GaSn2Bi (R3m) by r2SCAN+rVV10 => n(Sn 5p) per atom summed over filled states 2.3, centroid of the occupied Sn 5p PDOS (E_F = 0) -3.17 eV, n(Bi 6s) per atom summed over filled states 1.8, centroid of the occupied Bi 6s PDOS (E_F = 0) -10.83 eV, n(Bi 6p) per atom summed over filled states 3.1, centroid of the occupied Bi 6p PDOS (E_F = 0) -2.76 eV
C9H12N2O3 (P-1) by r2SCAN+rVV10 => n(N 2p) per atom summed over filled states 3.3, centre of gravity of the occupied N 2p states with respect to the top of the valence band -5.33 eV
In15SnO24 (R-3) by DFT (r2SCAN) => n(In 5s) per atom summed over filled states 0.6, centroid of the occupied In 5s PDOS (E_F = 0) -7.55 eV, n(In 5p) per atom summed over filled states 0.7, centroid of the occupied In 5p PDOS (E_F = 0) -5.83 eV, n(Sn 5s) per atom summed over filled states 0.7, centroid of the occupied Sn 5s PDOS (E_F = 0) -9.26 eV
La4Sn2N (I4/mmm) by DFT (r2SCAN) => n(La 5d) per atom summed over filled states 1.8, centroid of the occupied La 5d PDOS (E_F = 0) -2.12 eV, n(La 4f) per atom summed over filled states 0.2, centroid of the occupied La 4f PDOS (E_F = 0) -1.81 eV, n(Sn 5s) per atom summed over filled states 1.4, centroid of the occupied Sn 5s PDOS (E_F = 0) -7.05 eV
DyRu2Zn20 (Fd-3m) by DFT (r2SCAN) => n(Dy 5d) per atom summed over filled states 3.5, centroid of the occupied Dy 5d PDOS (E_F = 0) -1.82 eV, n(Ru 4d) per atom summed over filled states 8.1, centroid of the occupied Ru 4d PDOS (E_F = 0) -2.23 eV, n(Zn 3d) per atom summed over filled states 10, centroid of the occupied Zn 3d PDOS (E_F = 0) -7.34 eV
Ba2LaNbO6 (C2/m) by DFT (r2SCAN) => n(Ba 5p) per atom summed over filled states 5.9, centre of gravity of the occupied Ba 5p states with respect to the top of the valence band -10.71 eV, n(La 5d) per atom summed over filled states 1.3, centre of gravity of the occupied La 5d states with respect to the top of the valence band -2.15 eV, n(La 4f) per atom summed over filled states 0.3, centre of gravity of the occupied La 4f states with respect to the top of the valence band -1.10 eV
Ca5MgAu6 (Immm) by DFT (r2SCAN) => n(Au 5d) per atom summed over filled states 9.8, centroid of the occupied Au 5d PDOS (E_F = 0) -4.76 eV
xilingolite (Pb3Bi2S6) by r2SCAN+rVV10 => n(S 3p) per atom summed over filled states 4.7, centre of gravity of the occupied S 3p states with respect to the top of the valence band -2.47 eV
NOF (nitrosyl fluoride) (P2_12_12_1) by r2SCAN+rVV10 => n(N 2p) per atom summed over filled states 2.5, centre of gravity of the occupied N 2p states with respect to the top of the valence band -6.31 eV, n(O 2p) per atom summed over filled states 3.9, centre of gravity of the occupied O 2p states with respect to the top of the valence band -6.29 eV, n(F 2p) per atom summed over filled states 5.5, centre of gravity of the occupied F 2p states with respect to the top of the valence band -0.91 eV
Ca3USc2As6 (C2/m) by DFT (r2SCAN) => n(U 6d) per atom summed over filled states 3.0, n(U 5f) per atom summed over filled states 2.8, centre of gravity of the occupied U 5f states with respect to the top of the valence band -0.62 eV, n(Sc 3d) per atom summed over filled states 1.7, n(As 4s) per atom summed over filled states 1.6, centre of gravity of the occupied As 4s states with respect to the top of the valence band -9.57 eV
K3Cr2Cl7 (I4/mmm) by r2SCAN+U+rVV10 => n(K 3p) per atom summed over filled states 6.0, centroid of the occupied K 3p PDOS (E_F = 0) -14.31 eV, n(Cr 3d) per atom summed over filled states 4.6, centroid of the occupied Cr 3d PDOS (E_F = 0) -2.62 eV, n(Cl 3p) per atom summed over filled states 5.6, centroid of the occupied Cl 3p PDOS (E_F = 0) -4.35 eV
La3AgGa3 (C2/m) by DFT (r2SCAN) => n(Ga 4s) per atom summed over filled states 1.2, centroid of the occupied Ga 4s PDOS (E_F = 0) -6.03 eV, n(Ga 4p) per atom summed over filled states 2.3, centroid of the occupied Ga 4p PDOS (E_F = 0) -1.59 eV
C24H30Cl2N6Pd (P-1) by r2SCAN+rVV10 => n(N 2p) per atom summed over filled states 3.3, centre of gravity of the occupied N 2p states with respect to the top of the valence band -5.08 eV, n(H 1s) per atom summed over filled states 0.7, centre of gravity of the occupied H 1s states with respect to the top of the valence band -5.48 eV, n(Pd 4d) per atom summed over filled states 8.8, centre of gravity of the occupied Pd 4d states with respect to the top of the valence band -1.51 eV
BaB2H6 (R3m) by r2SCAN+rVV10 => n(Ba 5p) per atom summed over filled states 6.0, centre of gravity of the occupied Ba 5p states with respect to the top of the valence band -11.84 eV, n(B 2p) per atom summed over filled states 2.9, centre of gravity of the occupied B 2p states with respect to the top of the valence band -2.06 eV, n(H 1s) per atom summed over filled states 1.0, centre of gravity of the occupied H 1s states with respect to the top of the valence band -3.45 eV
Y4Sn2Sb (I-42d) by DFT (r2SCAN) => n(Sb 5s) per atom summed over filled states 1.5, centroid of the occupied Sb 5s PDOS (E_F = 0) -9.90 eV, n(Sb 5p) per atom summed over filled states 3.8, centroid of the occupied Sb 5p PDOS (E_F = 0) -3.07 eV
Sr2MgCu (Amm2) by DFT (r2SCAN) => n(Cu 3d) per atom summed over filled states 9.9, centroid of the occupied Cu 3d PDOS (E_F = 0) -2.74 eV
Tl2BeSnTe4 (I-42m) by r2SCAN+rVV10 => n(Te 5s) per atom summed over filled states 1.7, centre of gravity of the occupied Te 5s states with respect to the top of the valence band -10.69 eV, n(Te 5p) per atom summed over filled states 4.3, centre of gravity of the occupied Te 5p states with respect to the top of the valence band -2.12 eV
UNH (R-3m) by DFT (r2SCAN) => n(H 1s) per atom summed over filled states 1.1, centroid of the occupied H 1s PDOS (E_F = 0) -4.42 eV
Ce2Br5Cl (Pm) by r2SCAN+U => n(Ce 5d) per atom summed over filled states 1.6, n(Ce 4f) per atom summed over filled states 1.2, centre of gravity of the occupied Ce 4f states with respect to the top of the valence band -0.17 eV, n(Br 4p) per atom summed over filled states 5.3, centre of gravity of the occupied Br 4p states with respect to the top of the valence band -2.14 eV, n(Cl 3p) per atom summed over filled states 5.4
ZnPd2AuO6 (Cmmm) by DFT (r2SCAN) => n(O 2p) per atom summed over filled states 4.9, centroid of the occupied O 2p PDOS (E_F = 0) -4.74 eV
La2Sc2Bi2P (I4/mmm) by r2SCAN+rVV10 => n(La 5d) per atom summed over filled states 2.2, centroid of the occupied La 5d PDOS (E_F = 0) -2.12 eV, n(La 4f) per atom summed over filled states 0.2, centroid of the occupied La 4f PDOS (E_F = 0) -1.83 eV, n(Sc 3d) per atom summed over filled states 1.9, centroid of the occupied Sc 3d PDOS (E_F = 0) -2.47 eV
Fe2RhCu (Cmmm) by DFT (r2SCAN) => n(Fe 3d) per atom summed over filled states 6.6, centroid of the occupied Fe 3d PDOS (E_F = 0) -3.17 eV, n(Rh 4d) per atom summed over filled states 8.4, centroid of the occupied Rh 4d PDOS (E_F = 0) -2.96 eV, n(Cu 3d) per atom summed over filled states 9.7, centroid of the occupied Cu 3d PDOS (E_F = 0) -3.17 eV
La3Fe2Sn7 (Cmmm) by DFT (r2SCAN) => n(La 5d) per atom summed over filled states 2.2, centroid of the occupied La 5d PDOS (E_F = 0) -2.42 eV, n(La 4f) per atom summed over filled states 0.2, centroid of the occupied La 4f PDOS (E_F = 0) -1.37 eV, n(Fe 3d) per atom summed over filled states 6.8, centroid of the occupied Fe 3d PDOS (E_F = 0) -2.55 eV
BaScMgBi2 (I-4m2) by r2SCAN+rVV10 => n(Bi 6p) per atom summed over filled states 4.4, centroid of the occupied Bi 6p PDOS (E_F = 0) -2.93 eV